{"formula": "reaction GaBr2(g) + e⁻ → GaBr⁺(g) + Br⁻(g) + e⁻", "xc": "r2SCAN-D4//ωB97X-D3(BJ)", "remark": "not checked against measurements", "0 K thermochemical threshold energy [eV]": 8.02}